Simulation summary

[PBEsol] Ga3Co2Mn (110) (P4/mmm, No. 123), 3.9 Å thin film: calculated band gap = 0.0 eV